- Fe3B4(010) surface [No. 71], 5.9 Å slab: GGA-PBEsol net magnetic moment 0.57 μB/atom
- NbW2MoS8 [No. 44], Bi_W, substituted fraction x = 1/4: GFN1-xTB (tight binding) (remark: doubtful: it relaxed to a cell whose proportions differ from the given one's by over 8%) density of states within about 0.4 eV of the Fermi level 0.561 states/eV per atom
- Ni8Cu3(100) surface [No. 12], 3.8 Å slab: HSE06 hybrid DFT calculated band gap 0.00 eV
- NbCo3Al2 [No. 123], Ga_Al, substituted fraction x = 1/8: GGA-PBEsol density of states within about 0.4 eV of the Fermi level 0.613 states/eV per atom
- Nb2AuC [No. 194], N_C, substituted fraction x = 1/8: r2SCAN-L density of states within about 0.4 eV of the Fermi level 0.540 states/eV per atom
- Zr3Ir2RhGa3 [P-62m], (10-10) surface, 18.6 Å film: r2SCAN+SOC (remark: doubtful: it includes the strain energy of another functional's geometry) surface energy 2.21 J/m2
- Cr3C2 [No. 63], W_Cr (site 1 of 2), substituted fraction x = 1/18: r2SCAN meta-GGA density of states within about 0.4 eV of the Fermi level 0.726 states/eV per atom
- InGa2P2As [No. 156], V_Ga^{×} (site 3 of 4), 36-atom cell, chemical potentials of the pure elements: r2SCAN meta-GGA (remark: doubtful) formation energy 3.87 eV
- wurtzite GaAs [No. 186], Hf_Ga, 12.5% Hf substitution: r2SCAN meta-GGA lattice constant a 4.056 Å, lattice constant c 6.634 Å, mean distance from the doped site to its 4 nearest neighbours 2.572 Å, change in volume per atom 3.914 %
- orthorhombic perovskite ScAlO3, Fe_Al, substituted fraction x = 1/8: AK13 net spin moment of the cell 5 μB, largest spin moment on one atom 4.101 μB
- Fr4RbBr5 [Immm], (001) surface, 12.8 Å film: HSE06 hybrid DFT electron affinity 1.64 eV
- C40 NbSi2 [P6222], (0001) surface, 13.1 Å film: DFT-LDA calculated band gap 0.00 eV; vs lab value: bulk NbSi2 (P6222): band gap 0 eV (a metal, no gap)
- Pd9Te16N2 [No. 1], mid pair: r2SCAN meta-GGA density of states within about 0.4 eV of the Fermi level 0.427 states/eV per atom, interaction energy of the pair (negative for attraction) -0.553 eV
- TiAu2(101) surface [No. 139], 12.7 Å slab: HISS net magnetic moment 0.44 μB/atom
- NiZnAs [F-43m], Mg substituting for Zn, 1 in 8: r2SCAN meta-GGA substitution energy -0.57 eV
- TiMo3Ge7Si [No. 6], Ti_Mo^{×} (site 3 of 3), 24-site supercell: r2SCAN meta-GGA density of states within about 0.4 eV of the Fermi level 0.435 states/eV per atom
- ordered Ge0.125Si0.875 [No. 31], V_Si^{×} (site 7 of 7), 32-site supercell: DFT-LDA calculated gap between filled and empty levels 0.000 eV
- double perovskite NaLa2IrO6: N12 largest spin moment on one atom 1.075 μB
- Al2Ga3N3As2 [C2]: r2SCAN meta-GGA energy of mixing from Al5N3As2 and Ga5N3As2 in the C2 structure -41.48 meV/atom
- TiW2NbO8 [Pmmm], neutral W vacancy (site 2 of 2), 36-atom cell, from the pure elements: OFR2 (remark: doubtful: it includes the strain energy of another functional's geometry) formation energy -0.22 eV
- PbPdF4 [No. 140], V_Pd^{×}, 24-atom cell, chemical potentials of the pure elements: r2SCAN+rVV10 formation energy 1.50 eV
- LaCu2O4 [I41/a], neutral O vacancy, 28-atom cell, from the pure elements: BEEF-vdW (remark: doubtful: it includes the strain energy of another functional's geometry) formation energy 1.85 eV
- W3ReSe8 [No. 25], Nb_W (site 3 of 3), substituted fraction x = 1/6: r2SCAN+D3(BJ) density of states within about 0.4 eV of the Fermi level 0.287 states/eV per atom
- Ca4In2O(001) surface [No. 141], 13.7 Å slab: vdW-DF-cx calculated band gap 0.00 eV
- Au6In3Sb2(001) surface [No. 14], 9.8 Å slab: rev-vdW-DF2 calculated band gap 0.00 eV
- V3SiC(001) surface [No. 62], 11.1 Å slab: GGA-PBEsol surface energy 2.99 J/m2
- Sc4Au2CuGa [No. 166]: r2SCAN+SOC (remark: doubtful: it includes the strain energy of another functional's geometry) formation energy -0.70 eV/atom
- V2TiMoS8 [No. 25], v_S^{×} (next to 2 Ti and 1 V), 24-site supercell: r2SCAN+D3(BJ) density of states within about 0.4 eV of the Fermi level 0.371 states/eV per atom, spin polarisation near the Fermi level -4.88 %, net spin moment of the cell 3.094 μB, largest spin moment on one atom 0.949 μB
- AgBF5 [No. 85]: HSE06 hybrid DFT density of states within about 0.4 eV of the Fermi level 0.073 states/eV per atom
- h-TiAl2, In_Ti, substituted fraction x = 1/12: MVS density of states within about 0.4 eV of the Fermi level 0.438 states/eV per atom
- Ti4Rh2Pt2CuAg3Al4 [No. 121]: PET-OMat-S (machine-learned potential) volume 15.4 Å³/atom
- WMoS3Se [No. 12], nanosheet, number of layers: 1: HSE06+D3(BJ) (remark: doubtful) electron affinity 3.75 eV